Co₂CuSrF₈ (Cmmm, #65) was studied in r²SCAN+rVV10, where its atomic volume equals 13.2 A^3/atom.